According to r2SCAN+rVV10, polar orthorhombic (Pca21) HfO<sub>2</sub> with Eu on 12.5% of the cation sites and compensating vacancies on 3.12% of the O sites (stress-free, one quasi-random Hf28Eu4O62 cell, uniform polarization reversal with oxygen crossing the cation planes, through Pbcm) (remark: not checked against measurements) has a barrier height for polarization switching of 177.4 meV per formula unit, a reaction energy of polarization switching, E<sub>final</sub> − E<sub>initial</sub>, without dopant rearrangement of 27.2 meV per formula unit and a switched charge density along c divided by two (P<sub>s</sub>) of 69.2 μC/cm2.

According to HSE06 on r2SCAN+rVV10 geometries, polar orthorhombic (Pca21) HfO<sub>2</sub> with La on 6.25% of the cation sites and compensating vacancies on 1.56% of the O sites ((111) film at +3% biaxial strain, one quasi-random Hf30La2O63 cell, uniform polarization reversal through the tetragonal structure) (remark: not checked against measurements; probably an upper bound; the tetragonal structure is no minimum here, so the path may pass by others) has a barrier height for polarization switching of 41.3 meV per formula unit.

At the LDA level, Pca2₁ HfO<sub>2</sub> with 12.5% Ti on the cation sites ((111) film at +2% biaxial strain, one quasi-random Hf28Ti4O64 cell, uniform polarization reversal with oxygen crossing the cation planes, through Pbcm) (remark: not checked against measurements) shows a barrier height for polarization switching of 151.1 meV per formula unit, a reaction energy of polarization switching, E<sub>final</sub> − E<sub>initial</sub>, without dopant rearrangement of 3.7 meV per formula unit and a switched charge density along c divided by two (P<sub>s</sub>) of 72.9 μC/cm2.

According to r2SCAN+rVV10, AlN (wurtzite), Mg content 25% and Sn content 25% of cation sites (stress-free, one quasi-random Al24Mg12Sn12N48 cell, uniform polarization reversal through the layered hexagonal structure) (remark: not checked against measurements) has a barrier height for polarization switching of 203.0 meV per formula unit, a reaction energy of polarization switching, E<sub>final</sub> − E<sub>initial</sub>, without dopant rearrangement of 0.7 meV per formula unit and a switched charge density along c divided by two (P<sub>s</sub>) of 121.3 μC/cm2.

At the LDA level, polar orthorhombic (Pca21) ZrO<sub>2</sub> with Be on 3.12% of the cation sites and compensating vacancies on 1.56% of the O sites ((001) film at +2% biaxial strain, one quasi-random Zr31BeO63 cell, uniform polarization reversal with the polar and spacer layers swapping roles) (remark: not checked against measurements) shows a barrier height for polarization switching of 23.6 meV per formula unit, a reaction energy of polarization switching, E<sub>final</sub> − E<sub>initial</sub>, without dopant rearrangement of 3.0 meV per formula unit and a switched charge density along c divided by two (P<sub>s</sub>) of 42.9 μC/cm2.

According to HSE06 on r2SCAN+rVV10 geometries, Mg/Ta co-substituted Pca2₁ ZrO<sub>2</sub> (Mg on 3.12% of cation sites, Ta on 6.25% of cation sites) (stress-free, one quasi-random Zr29Ta2MgO64 cell, uniform polarization reversal with oxygen crossing the cation planes, through Pbcm) (remark: not checked against measurements) has a barrier height for polarization switching of 161.2 meV per formula unit.

According to LDA, polar orthorhombic (Pca21) ZrO2 with La on 6.25% of the cation sites and compensating vacancies on 1.56% of the O sites ((001) film at -1% biaxial strain, one quasi-random Zr30La2O63 cell, uniform polarization reversal with oxygen crossing the cation planes, through Pbcm) (remark: not checked against measurements) has a barrier height for polarization switching of 125.9 meV per formula unit, a reaction energy of polarization switching, E<sub>final</sub> − E<sub>initial</sub>, without dopant rearrangement of 4.0 meV per formula unit and a switched charge density along c divided by two (P<sub>s</sub>) of 65.9 μC/cm2.

At the r²SCAN level, wurtzite GaN with Zn on 8.33% of the cation sites and Ge on 8.33% of the cation sites (stress-free, one quasi-random Ga40Zn4Ge4N48 cell, uniform polarization reversal through the layered hexagonal structure) (remark: not checked against measurements) shows a barrier height for polarization switching of 461.2 meV per formula unit, a reaction energy of polarization switching, E<sub>final</sub> − E<sub>initial</sub>, without dopant rearrangement of 1.0 meV per formula unit and a switched charge density along c divided by two (P<sub>s</sub>) of 133.5 μC/cm2.